First-principles data

At the HSE06 with spin-orbit coupling where it matters, over all directions level, AlTlTe2 (I4/mcm) shows an electron band mass of 0.43 m_0.

At the strained cells' stresses (r2SCAN+rVV10) level, MgLi2GeTe4 (I-4) shows a P-wave modulus M as provided to AMSET of 42 GPa.